First-principles data

At the r2SCAN's bands and phonons, by Fröhlich's formula level, luzonite-type Ga₃AlAs₄ shows a Fröhlich coupling constant α of the more strongly coupled carrier (r2SCAN phonons) of 0.2.

According to r2SCAN's bands and phonons, by Fröhlich's formula, Ga₂SiTe in I4̄2d has a Fröhlich coupling constant α of the more strongly coupled carrier (r2SCAN phonons) of 0.2.